{"compound": "TiAgLiK2S4", "space_group": "P1", "method": "DFT-HSE06", "remark": "doubtful: it includes the strain energy of another functional's geometry", "ΔH_mix relative to K2Ag2TiS4 (P1) and K2Li2TiS4 (P1) [meV per atom]": 6.119}
{"compound": "Ti2Ag3LiK4S8", "space_group": "P1", "method": "DFT-HSE06", "remark": "doubtful: it includes the strain energy of another functional's geometry", "ΔH_mix relative to K2Ag2TiS4 (P1) and K2Li2TiS4 (P1) [meV per atom]": -5.967}